Calculated properties

According to PET-MAD-S 1.6 (machine-learned potential), GaAlPSb (P3m1) has a ΔE_f of -0.3 eV atom⁻¹.

At the GGA-PBEsol level, MgIrAgIn (P-42m) shows a density of electronic states g(E) within roughly 0.4 eV on either side of the Fermi level of 0.349 states/eV per atom.

According to HSE, NiPdZn10 (Imm2) (+1.5% uniaxial strain parallel to [010]) has a volume of 14 Å^3/atom.

At the rSCAN level, MgIn2Se2Te2 (C2) (-3.6% biaxial strain parallel to (001)) shows a calculated band gap of 1.4 eV.

According to r2SCAN+rVV10, Pb2ZnO2Cl2 (C2/m) has a hole effective mass (harmonic mean over directions) of 1.068 m_e.

At the GGA-PBEsol level, GaB4As3PSb (P1) (at 3 gigapascals) shows a volume of 15 Å^3/atom.

At the MACE-MPA-0 (machine-learned potential) level, Ba2Sb2O7 (C2/m) (remark: without LO-TO splitting) shows a highest phonon wavenumber at q = 0 (without LO–TO splitting) of 739 cm⁻¹.

At the HSEsol level, C24H18N6 (P-1) (at 1 gigapascals) shows a calculated lowest direct bandgap of 0.527 eV.

According to HSE, Cd3Y4Fe2 (P2/m) (using the Mg3Y4Fe2 cell parameters) has a calculated band gap of 0.0 eV.

At the GGA-PBEsol level, Co5Ir (P4/mmm) (-1.5% biaxial strain parallel to (001)) shows a magnetization M of 1.3 Bohr magnetons per atom.

According to HSE, Pb5MgSe6 (C2/m) has a ΔE_f of -0.7 eV atom⁻¹.

At the HSEsol level, TiFe2Si (Fm-3m) shows a volume of 11 Å^3/atom.

At the HSE level, YP5 (P21/m) (+3% uniaxial strain along [100], other dimensions held) shows an average distance from each atom to its closest neighbor of 2.297 Å, a shortest bond length from P to its first coordination sphere of 2.159 Å and a longest P bond length in the first coordination shell of 2.203 Å.

At the PET-OMat-S (machine-learned potential) level, MnPd8 (I4/mmm) (-1.5% biaxial strain in the (110) plane) shows an energy relative to the unstrained structure of 2.869 meV/atom and a mean in-plane normal stress in the tension-positive convention of -2.127 GPa.

At the r2SCAN+D3(BJ) level, WSSe (P-6m2) (-1% biaxial strain parallel to (0001)) shows a volume of 19 Å^3/atom.

According to r²SCAN, AlB2Sb3 (P63mc) has a volume of 22 Å^3/atom.

According to GGA-PBEsol, BaTaP2 (R-3m) has a ΔE_f of -0.8 eV atom⁻¹.

At the rMS-RPBEl level, HfCo4Ge3 (I4/mmm) (remark: doubtful: it includes the strain energy of another functional's geometry) shows a ΔE_f of -0.3 eV atom⁻¹.

According to r²SCAN, Hg2Zn5S5Se2 (R3m) has a hole effective mass (harmonic mean over directions) of 0.417 m_e.

At the r²SCAN level, TaTcIrAl (P-43m) shows a density of electronic states g(E) within roughly 0.4 eV on either side of the Fermi level of 0.210 states/eV per atom and a relative energy E_rel (reference: F-43m ordering) of 40.23 meV/atom.

At the HSE level, NbCo2Si (Fm-3m) shows a magnetization M of 0.7 Bohr magnetons per atom.

According to rMS-RPBEl, Mn3ZnC2 (P6_3/mmc) (spin-paired calculation) (remark: doubtful: it includes the strain energy of another functional's geometry) has a ΔE vs. FM start of 479.4 meV per Mn atom.

At the HSE06+BSE level, C6H16O14 (P-1) shows a ground-state direct-exciton binding energy of 1.146 eV, an E_opt (first bright exciton) of 6.311 eV and a n_BSE(589 nm) of 1.636.

At the HSEsol+SOC level, CaCu2Sn2 (C2/m) shows a density of electronic states g(E) within roughly 0.2 eV on either side of the Fermi level of 0.298 states/eV per atom.

At the rev-vdW-DF2 level, AlTe2 (P-1) shows a bulk modulus B_0 of 19 GPa.

At the optB88-vdW level, ZrRuIr2 (P4/mmm) shows a volume of 16 Å^3/atom.

According to r²SCAN, C14H24N2NiO15P4 (C2/c) (at 0.5 gigapascals) has a magnetization M of 0.0 Bohr magnetons per atom.

According to r²SCAN, ScAuSn5 (P4/mmm) has a ΔE_f of -0.1 eV atom⁻¹.

At the r²SCAN level, SnC (R3m) shows a volume of 16 Å^3/atom.

According to TM, CsUAuTe3 (Cmcm) has a magnetization M of 0.3 Bohr magnetons per atom.

According to PET-OMAD-S (machine-learned potential), Au2ZnGeSe4 (Pmn21) (remark: without LO-TO splitting) has a highest phonon wavenumber at q = 0 (without LO–TO splitting) of 272 cm⁻¹.

At the HSE level, antimony telluride (Sb2Te3) (R-3c) (+1% uniaxial strain parallel to [1-100]) shows an energy relative to the unstrained structure of -4.547 meV/atom and a uniaxial normal stress (compression negative) of -0.294 GPa.